Calculated properties

## intermetallic Fe2Mo [P63/mmc, no. 194], uniaxial [11-20] strain of +1%
CHGNet 0.3.0 (machine-learned potential) results
atomic volume: 12.1 Å^3/atom